First-principles data

Calculations on gaseous ZnCl(iPr-amd)⁺ (doublet, cation of: chloro(N,N'-diisopropylacetamidinato)zinc) with ωB97X-D3(BJ) yield an interatomic distance d(Zn-Cl) of 2.080 Å, a Zn–N distance (center to ligand) of 2.068 Å, a minimum Cl-Zn-N angle of 148 degrees, a largest Cl–Zn–N bond angle of 149 degrees and an angle subtended at Zn by two N atoms of 63 degrees.
With ωB97X-D3(BJ), we obtain for gaseous ZnCl⁻ (singlet, anion of: zinc monochloride) an interatomic distance d(Zn-Cl) of 2.480 Å.
With PBE0-D3(BJ), we obtain for gaseous ZnCl(NSi2H6) (NSi2H6: disilylamido) a Zn-Cl bond distance, center to ligand of 2.067 Å, a Zn-N bond distance, center to ligand of 1.810 Å, an IAO atomic charge at the Zn centre of 1.36 e and a QTAIM charge on the central Zn of 1.11 e.
With ωB97X-D3(BJ), we obtain for gaseous ZnCl(OAc)⁻ (doublet, anion of: (acetato)chlorozinc) an interatomic distance d(Zn-Cl) of 2.282 Å, a shortest center-to-ligand Zn-O distance of 2.201 Å, a center-to-ligand d_max(Zn–O) of 2.212 Å, an angle between the Zn–Cl and Zn–O bonds of 108 degrees and an angle subtended at Zn by two O atoms of 60 degrees.
With ωB97X-D3(BJ), we obtain for gaseous ZnCl(dmp) (name: chloro(3-dimethylaminopropyl)zinc) an interatomic distance d(Zn-Cl) of 2.152 Å, a Zn–C distance (center to ligand) of 1.971 Å, an interatomic distance d(Zn-N) of 2.198 Å, an angle between the Zn–C and Zn–Cl bonds of 165 degrees, an angle between the Zn–C and Zn–N bonds of 90 degrees and an angle between the Zn–Cl and Zn–N bonds of 105 degrees.
Calculations on gaseous [ZnCl(OEt)]2 with PBE0-D3(BJ) yield a Zn-Cl bond distance, center to ligand of 2.100 Å, a min. d(Zn-O) (central atom–ligand) of 1.914 Å, a maximum Zn-O distance between the central atom and its ligands of 1.922 Å, an IAO atomic charge at the Zn centre of 1.43 e, a QTAIM charge on the central Zn of 1.24 e and a M···M distance (M = central atom) of 2.890 Å.
Calculations on gas-phase silyl group transfer between ZnCl₂ and Si₂H₆ producing Zn(SiH₃)Cl and SiH₃Cl with ωB97X-D3(BJ) yield a length of the reacting Zn–Cl bond in the first reactant of 2.08 Å, a Mayer bond order in reactant 1 of the Zn–Cl bond involved in the reaction of 1.10, an atomic charge of Zn in the first reactant from Hirshfeld population analysis of 0.56 e, a bond length r(Si–Si) for the reacting bond of reactant 2 of 2.33 Å, a MBO of the reacting Si–Si bond in reactant 2 of 0.95 and a Hirshfeld charge of the reacting Si atom in the second reactant of 0.2 e.
With ωB97X-D3(BJ), we obtain for gaseous ZnCl(OiPr)⁻ (doublet, anion of: chloro(isopropoxo)zinc) an interatomic distance d(Zn-Cl) of 2.305 Å, an interatomic distance d(Zn-O) of 1.897 Å and an angle between the Zn–Cl and Zn–O bonds of 115 degrees.
With ωB97X-D3(BJ), we obtain for the entrance complex for the ZnCl + CH₃Cl abstraction channel of the gas-phase ZnCl₂ + CH₃ reaction (doublet state) a d(Zn–Cl) for the bond broken by the reaction of 2.11 Å, a Zn-Cl MBO (bond broken on reaction) of 1.04, a r_C–Cl (bond formed during the reaction) of 3.45 Å and a bond order (Mayer) of the C–Cl bond formed on going from reactants to products of 0.00.
With ωB97X-D3(BJ), we obtain for the reactant complex of the gas-phase protolysis ZnCl2 + HN(CH3)2 → Zn(N(CH3)2)Cl + HCl (singlet state) a d(Zn–Cl) for the bond broken by the reaction of 2.15 Å, a Zn-Cl MBO (bond broken on reaction) of 1.01, a d(H–N) for the bond broken by the reaction of 1.02 Å, a H-N MBO (bond broken on reaction) of 0.96, a r_Zn–N (bond formed during the reaction) of 2.10 Å and a bond order (Mayer) of the Zn–N bond formed on going from reactants to products of 0.42.
With ωB97X-D3(BJ), we obtain for the gas-phase reaction Zn(CH₃)₂ + HCl → Zn(CH₃)Cl + CH₄ a d(Zn–Cl) of the new bond in the first product of 2.11 Å, a MBO of the newly formed Zn–Cl bond in product 1 of 1.02, a Hirshfeld partial charge on the Zn atom of the first product of 0.51 e, a length of the new hydrogen–carbon bond in the second reaction product of 1.10 Å and a H-C Mayer BO (bond formed, product 2) of 1.00.
With ωB97X-D3(BJ), we obtain for gas-phase ligand exchange between ZnCl₂ and AlH(CH₃)₂ to form ZnHCl and Al(CH₃)₂Cl a length of the reacting Zn–Cl bond in the first reactant of 2.08 Å, a Mayer bond order in reactant 1 of the Zn–Cl bond involved in the reaction of 1.10, an atomic charge of Zn in the first reactant from Hirshfeld population analysis of 0.56 e, an Al–H interatomic distance for the bond undergoing reaction in the second reactant of 1.59 Å, a MBO(Al–H) for the reacting bond in the second reactant of 0.94 and a Hirshfeld charge of the aluminum atom in the second reactant of 0.55 e.